First-principles data

Cd3Se2Te (space group Cmc21), neutral Te vacancy, 36-atom cell, from the pure elements | r2SCAN | E_f: 3.0 eV
cubic Si4GeC3 (space group P-43m), neutral C_Si, 32-atom simulation cell | LDA (remark: doubtful) | average DOS within approximately ±0.4 eV of the Fermi level: 0.098 states/eV per atom
B1 calcium telluride | PBEsol | formation energy from the elements: -1.6 eV atom⁻¹ [measured: formation enthalpy -272.1 kJ/mol]
low cristobalite (silica), neutral Vac_Si, 24-atom simulation cell | PBEsol | theoretical largest Eg near the Fermi energy: 3.832 eV | theoretical HOMO-LUMO gap: 0.717 eV [measured: undoped SiO2 (hexagonal, P3121): band gap 8.9 eV (direct)]